Simulation summary

When NaCl-type rubidium bromide is calculated with PBEsol, the shear modulus (VRH average) is 6.93 GPa, the VRH Young's modulus is 17.84 GPa, the elastic constant C11 is 33.65 GPa, the elastic constant C12 is 4.10 GPa, the elastic constant C44 is 3.95 GPa and the frequency of the highest optical mode at Γ in the computed cell is 90.18 cm⁻¹. As measured, RbBr (Fm-3m) has a shear modulus of 6.5 GPa (298 K, Hill average of single-crystal elastic constants, ultrasonic), a Young's modulus of 16.71 GPa (NaCl structure, polycrystal, 298 K, Voigt-Reuss-Hill average of single-crystal constants, from single-crystal elastic constants), a C11 of 31.7 GPa (rock-salt, single crystal, 300 K), a C12 of 5 GPa (cubic, single crystal, 300 K) and a C44 of 3.8 GPa (cubic, single crystal, 300 K).
We ran MACE-MPA-0 (machine-learned potential) on ordered Ta0.5Nb0.5 (space group Pm-3m, cubic) and found that its shear modulus (VRH average) is 20.13 GPa, its VRH Young's modulus is 58.16 GPa, its elastic constant C11 is 230.2 GPa, its elastic constant C12 is 145.8 GPa, its elastic constant C44 is 11.64 GPa and its ν (Hill average) is 0.444.
We ran PET-OMat-S (machine-learned potential) on ZrNiGe half-Heusler and found that its shear modulus (VRH average) is 76.94 GPa, its VRH Young's modulus is 195.0 GPa, its elastic constant C11 is 250.4 GPa, its elastic constant C12 is 83.94 GPa, its elastic constant C44 is 73.02 GPa and its ν (Hill average) is 0.267.
When TiMoN2 (space group Imm2) (-1.6% biaxial strain in the (001) plane) is calculated with PBEsol, the shear modulus (VRH average) is 269.1 GPa, the VRH Young's modulus is 652.8 GPa, the strain energy per atom is 13.61 meV/atom, the average in-plane stress (tensile positive) is -14.19 GPa, the ν (Hill average) is 0.213 and the longitudinal wave velocity of the polycrystalline aggregate is 9.835 km s⁻¹.
We ran PBEsol on GaAlPSb (space group Pmm2) (-2.4% uniaxial strain along [010]) and found that its shear modulus (VRH average) is 37.29 GPa, its VRH Young's modulus is 94.96 GPa, its strain energy per atom is 4.838 meV/atom, its uniaxial stress (tension positive) is -2.642 GPa, its ν (Hill average) is 0.273 and its longitudinal wave velocity of the polycrystalline aggregate is 5.261 km s⁻¹.
We ran PBEsol on zirconium silicon selenide (space group P4/nmm, tetragonal) and found that its shear modulus (VRH average) is 81.60 GPa, its VRH Young's modulus is 198.6 GPa, its elastic constant C11 is 240.9 GPa, its elastic constant C12 is 71.23 GPa, its elastic constant C13 is 80.71 GPa and its elastic constant C33 is 137.9 GPa.
We ran PET-OMAD-S (machine-learned potential) on Ca3PbSe4 (space group Pm-3m) and found that its shear modulus (VRH average) is 29.11 GPa, its VRH Young's modulus is 73.57 GPa, its frequency of the highest optical mode at Γ in the computed cell is 172.2 cm⁻¹, its mixing enthalpy with respect to Fm-3m CaSe and Fm-3m PbSe is 10.92 meV/atom, its ν (Hill average) is 0.264 and its longitudinal wave velocity of the polycrystalline aggregate is 4.220 km s⁻¹.
We ran PBEsol on O3-NaRhO2 and found that its shear modulus (VRH average) is 70.10 GPa, its VRH Young's modulus is 178.1 GPa, its elastic constant C11 is 282.0 GPa, its elastic constant C12 is 92.12 GPa and its elastic constant C13 is 74.89 GPa.
When InBPSb (space group R3m, rhombohedral) (+3% biaxial strain in the (0001) plane) is calculated with PBEsol, the shear modulus (VRH average) is 42.95 GPa, the VRH Young's modulus is 104.8 GPa, the elastic constant C11 is 116.7 GPa, the elastic constant C12 is 27.67 GPa and the elastic constant C13 is 28.86 GPa.
We ran PBE on B1 rubidium iodide and found that its shear modulus (VRH average) is 4.84 GPa, its VRH Young's modulus is 12.39 GPa, its elastic constant C11 is 21.87 GPa, its elastic constant C12 is 3.20 GPa, its elastic constant C44 is 3.01 GPa and its ν (Hill average) is 0.281. Measurements on it find a shear modulus of 5 GPa, a Young's modulus of 13.04 GPa (NaCl structure, polycrystal, 298 K, Voigt-Reuss-Hill average of single-crystal constants, from single-crystal elastic constants), a C11 of 25.85 GPa (rock salt, single crystal), a C12 of 3.78 GPa (B1, single crystal, 298 K, adiabatic), a C44 of 2.8 GPa (rock-salt) and a Poisson's ratio of 0.31 (polycrystal, 298 K).
We ran PET-OMAD-S (machine-learned potential) on xenotime YPO4 (space group I41/amd) and found that its shear modulus (VRH average) is 65.33 GPa, its VRH Young's modulus is 170.1 GPa, its elastic constant C11 is 262.4 GPa, its elastic constant C12 is 32.81 GPa, its elastic constant C13 is 94.15 GPa and its elastic constant C33 is 356.9 GPa.
We ran PBE on ordered AlSb0.5P0.5 (space group P-4m2, tetragonal) and found that its shear modulus (VRH average) is 36.21 GPa, its VRH Young's modulus is 91.15 GPa, its frequency of the highest optical mode at Γ in the computed cell is 372.5 cm⁻¹, its mixing enthalpy with respect to F-43m AlSb and F-43m AlP is 76.05 meV/atom, its ν (Hill average) is 0.259 and its longitudinal wave velocity of the polycrystalline aggregate is 5.714 km s⁻¹.